compound	symmetry	case	method	remark	result
added fluorine atom in amorphous Mo2C	-	in one cell, at the highest saddle of the easiest endless path, with nearby atoms Mo 2.04, Mo 2.06, Mo 2.24, Mo 2.36, Mo 2.49 Å away, without zero-point energy	PBEsol on rescaled r²SCAN geometries	not checked against measurements; a site's energy may be too low, if the glass itself settled; a most stable site has a host atom moved to another place, and a lower one may have been missed; an unconverged hop may be higher; for H in metallic glasses such barriers are mostly above the measured ones; a learned potential made the glass	activation energy of diffusion 1.99 eV
OH-terminated α-cristobalite SiO2(101) with 4.9 OH nm⁻² as single silanols	-	reaction O-SiH2(NHtBu)* + HCOOH → O-SiH2(O2CH)* + tBuNH2 (co-reactant's ligand exchange; following O-H* + SiH2(NHtBu)2 → O-SiH2(NHtBu)* + tBuNH2; the grafted Si is bonded to one O of the surface), 1.63 nm² surface cell	HSE06-D3(BJ)//r²SCAN+rVV10	the saddle covers only a later part of the step	calculated gap of the thin slab with its surface states (at the transition state) 6.43 eV
rutile SnO2	P42/mnm	Os on Sn's site, net spin 2 μB at charge +2 and 3 μB at charge +1, in a metastable form at charge +2	DD-r²SCAN	from an extrapolated curve; such barriers missed their lab check, and real ones can be far lower	classical capture barrier from the configuration-coordinate curves (hole capture at charge +1) 0.02 eV
cubic magnesia	Fm-3m	substitutional C impurity at the O site (C_O), net magnetization 1 μB (q = +3), 2 μB (q = +2), metastable geometry for q = +3	HISS	it has rearranged away from the named sites; one charge is never the lowest (negative U); this method missed its lab check	transition level above valence band (+3/+2) 1.76 eV; transition level below conduction band (+3/+2) 6.05 eV
(CH3)2NNH2* → CH3N(CH2)NH2* + H* on Mo(110) precovered with 5.3 I/nm²	-	1.12 nm² surface supercell	r²SCAN+rVV10//rev-vdW-DF2	the same calculation in rev-vdW-DF2 missed its lab check on clean surfaces' barriers; the barrier may be too high, as the path starts above the reactants' lowest state	activation barrier from the adsorbed reactant 0.94 eV; energy of the transition state less that on the clean surface, both relative to the gas 1.27 eV
Al2O3 on the cation-terminated (001) face of In0.5Ga0.5As	-	Ga dangling bond (backed by two As and one O) with added F (charge 0; 0.1 Å into the In0.5Ga0.5As from the interface; nearest its centre are F at 0.9 Å, Ga at 0.9 Å and O at 2.4 Å) in a stack	PBEsol on HSE06 geometries	atoms' shifts narrowly missed their lab check; one small model of the interface; the alloy is an ordered stand-in	initial-state Al 2p binding-energy shift caused by the defect (one atom 4.1 Å from the defect's centre) -0.08 eV; initial-state In 3d binding-energy shift caused by the defect (one atom 4.3 Å from the defect's centre) 0.05 eV; initial-state O 1s binding-energy shift caused by the defect (one atom 4.5 Å from the defect's centre) -0.05 eV; initial-state Ga 2p binding-energy shift caused by the defect (one atom 4.7 Å from the defect's centre) 0.03 eV; initial-state Al 2p binding-energy shift caused by the defect (one atom 4.7 Å from the defect's centre) -0.03 eV; initial-state O 1s binding-energy shift caused by the defect (one atom 4.9 Å from the defect's centre) 0.00 eV
the aqueous cleavage of the Si-Si bond of SiH3-SiH3 (a cluster model of silicon) by F⁻	-	2 further explicit waters, etchant at 1 mol/L, associative path	ωB97M-V/SMD//B3LYP-D4	this method missed its lab check; rough, as its top isn't a saddle	gas-phase electronic part of the Gibbs energy barrier at 25 °C -39.5 kJ/mol; continuum solvation part of the Gibbs energy barrier at 25 °C 70.8 kJ/mol; zero-point part of the Gibbs energy barrier at 25 °C 0.2 kJ/mol; thermal enthalpy part of the Gibbs energy barrier at 25 °C 3.0 kJ/mol; entropic (-TΔS) part of the Gibbs energy barrier at 25 °C 36.5 kJ/mol
hexagonal pentatitanium trisilicide	P63/mcm	C–vacancy defect pair (C_i–V_Ti), vacancy on Ti Wyckoff site 4d	r2SCAN	not checked against measurements; a lower pair with a displaced host atom isn't counted; only metastable, as the same atoms are lower as a pair	formation energy relative to that of C's most stable site (extreme Ti-rich limit, where a native defect costs no energy) 6.71 eV; formation energy relative to that of C's most stable site (extreme Si-rich limit, where a native defect costs no energy) 5.14 eV; formation energy relative to that of C's most stable site (chemical potentials midway between their two extremes) 5.92 eV
fluorinated monoclinic HfO2(001) surface bearing 7.6 bridging F/nm², after 5.7 O/nm² were each substituted by 2 F	-	removal of one surface atom as HfF4(g), surface unit cell of 1.05 nm²	RPBE//r²SCAN+rVV10	not checked against measurements; an upper bound; the starting surface has a lower form	removal energy (at the easiest site found, with any ligands taken from the surface) 0.31 eV
atomic Cl adsorbate on the Si termination of CoSi2(111) after preadsorption of Co to an areal density of 5.4 atoms/nm²	-	1.12 nm² surface supercell	rev-vdW-DF2	this method missed its lab check on clean surfaces	adsorption energy (negative if bound) -3.41 eV; change in adsorption energy from the clean surface (positive if weaker) -0.19 eV
a-InGaZnO (In:Ga:Zn = 1:1:2)	-	O atom (neighbours Ga at 1.91 Å (which has 4 O), Zn at 1.94 Å (4 O), Zn at 1.99 Å (3 O), Zn at 2.13 Å (4 O); 2.28 Å from the defect) at an O vacancy (charge +2; the missing O was bonded to 1 Ga and 3 Zn; nearest metals Zn at 2.2 Å, Zn at 2.3 Å, Zn at 2.3 Å, Ga at 2.7 Å and Zn at 3.2 Å)	r2SCAN	not checked against measurements; a learned potential made the glass; without the cell's charged background, about 0.2 eV higher per unit of positive charge; with the core hole its sign may differ	initial-state O 1s binding-energy shift (relative to its element's mean in the defect-free film) 0.71 eV; initial-state O 1s binding-energy shift (relative to the same atom without the defect) 0.89 eV
amorphous In-Zn-O with In:Zn = 1:1	-	O atom (bonded to 3 In and 1 Zn; 3.34 Å from the defect) at interstitial H (charge -1; as a hydroxyl; nearest metals Zn at 2.4 Å, Zn at 2.5 Å, Zn at 2.6 Å, Zn at 2.8 Å and In at 3.3 Å)	HSE06 on r²SCAN geometries	such values missed their lab check; a learned potential made the glass; it may ionize in a larger cell; metals trap two of the electrons, and in HSE06 such forms are almost never as stable as charge +1	quadrupole coupling C_Q of ¹⁷O -1.75 MHz
the transition state of the gas-phase ligand exchange Ni(CH2CHCH2)Cp + Al(C2H5)3 → Ni(C2H5)Cp + Al(CH2CHCH2)(C2H5)2	-	singlet path, step 2 of 2	ωB97X-D3(BJ)	spin-contaminated	Ni-H Mayer bond order (additional bond between the two reactants) 0.20; total Hirshfeld charge on the first reactant's atoms -0.03 e; magnitude of the net spin population on the first reactant's atoms 0.01
diffusion of O along the (11-21)[1-100] symmetric tilt GB in hcp Ti	-	-	RPBE	the same calculation in r2SCAN missed its lab check	activation energy including any defect formation (along [1-100]) 2.14 eV; activation energy including any defect formation (along [11-2-6]) 2.14 eV; activation energy in the easiest direction minus the bulk's 0.20 eV; activation energy in the easiest direction minus the bulk's, plus the segregation energy 0.20 eV
Ia-3 phase of In2O3 with tantalum incorporated at 1.56% of its indium sites (4.8×10²⁰ dopants per cm³)	-	ordered neutral dopants, site CN = 6 (O neighbors), undoped-host lattice (r2SCAN), site sym. 2, w/o SOC	r2SCAN	not checked against measurements; another form is close in energy, and other methods may prefer it	Fermi level above the conduction band edge (undoped host with as many electrons in jellium) 1.212 eV
wurtzite AlN	P63mc	Hf on Al's site, charge -1, spin 1, about Cs symmetry, nucleus: Hf with 5 N at 2.06 to 2.80 Å, part of the defect and with the most spin	PBEsol on HSE06 geometries	hardly checked against measurements for such a metal; the ground state is unsure; the orbital term is left out, and may be large; the isotropic part lacks core polarization	isotropic ¹⁷⁷Hf hyperfine coupling a 84.7 MHz; axial ¹⁷⁷Hf hyperfine coupling b (A∥ = a + 2b) 11.6 MHz
amorphous Si3N4 with 4.3 NH2 and 4.3 NH per nm²	-	etch step (*N)2Si(OH)2 + H2O(g) + H2O(g) → (*N)Si(OH)3 + *NH + H2O(g) (H2O breaking the Si-N back bond, with a second H2O as the proton's relay; once the site has reacted with 1 H2O), at the Si that starts bonded to O at 1.63, O at 1.66, N at 1.75 and N at 1.79 Å, whose 1.75 Å bond breaks, 1.16 nm² cell	RPBE//r²SCAN+rVV10	r2SCAN+rVV10 missed its lab check on barriers; its edge-sharing tetrahedra may be unusually reactive; one patch of a glass that a learned potential made; one site of one small amorphous model; the surface is metastable, as it has a lower form	activation barrier (from the adsorbed state) 2.14 eV; transition-state energy (relative to the separated reactants) 1.74 eV; reverse barrier (from the adsorbed products) 0.67 eV
the first transition state in the aqueous cleavage of the Ti-N bond of Ti(OOH)(OH)2-NHTi(OH)3 (a cluster model of titanium nitride in peroxide) by HCl	-	3 further explicit waters, etchant at 1 mol/L, its parts already together, a path on which the metal first binds the new group; at this point: Ti-Cl forms	B3LYP-D4/C-PCM	-	magnitude of the imaginary frequency 137 cm-1
reaction cyclo[CH2CH2CH2CHCHCH]* → chd* + H* on Si/Ti-terminated C54-TiSi2(131) (axes a < b < c)	-	chd: 1,3-cyclohexadiene	r²SCAN+rVV10//rev-vdW-DF2	the same calculation in rev-vdW-DF2 missed its lab check	activation barrier from the adsorbed reactant 0.40 eV
pristine bixbyite-type In2O3(111)	-	surface O atom (bonded to 2 In, and to O of the adsorbate; 0.2 Å above the adsorbate-free surface's top heavy atom) beside adsorbed atomic O, at a coverage of 0.56/nm²	r²SCAN ΔSCF on r²SCAN+rVV10 geometries	a bond of the surface opens	core-level O 1s binding energy (from the vacuum level of the adsorbate-free surface, calibrated to one measured line) 536.13 eV; core-level O 1s binding-energy shift (relative to the substrate's own line) 1.19 eV; initial-state part of the O 1s shift (relative to the substrate's own line) 0.58 eV; final-state (screening) part of the O 1s shift (relative to the substrate's own line) 0.61 eV
transition state of the gas-phase protolysis Ru(MeCp)2 + HCl → Ru(MeCp)Cl + MeCpH	-	singlet path; MeCpH: 1-methylcyclopentadiene	ωB97X-D3(BJ)	-	magnitude of the imaginary frequency 328 cm-1; total Hirshfeld charge on the first reactant's atoms 0.50 e
otherwise clean InSb(110)	-	reaction CH3* + H* → CH4(g) (recombinative desorption) at two bonded surface atoms (In-CH3 and Sb-H), 1.80 nm² cell	ωB97M-V//r²SCAN+rVV10	not checked against measurements	reaction energy (to the separated products) -0.57 eV; reaction energy (to the adsorbed products, before desorption) -0.80 eV; desorption energy of the gaseous product 0.22 eV
hexagonal vanadium disilicide	P6222	P at a vacancy trap on the Si sublattice, P with 5 V and 9 Si neighbors, including Si vacancy formation, chemical potentials from gaseous P2 for P and the pure element for Si	RPBE on rescaled r²SCAN geometries	not checked against measurements	solution energy (without zero-point energy) -0.68 eV; solution energy (with zero-point energy from r2SCAN) -0.65 eV
Ta on Zr's site in amorphous Ni50Zr50	-	mean over sites	r2SCAN	not checked against measurements; a learned potential made the glass; only 1 site gave a value; sites were chosen for an easy hop of the host's atom	binding energy to a neighbouring Zr vacancy (positive if they attract) -0.13 eV; barrier to hop into a neighbouring Zr vacancy 0.60 eV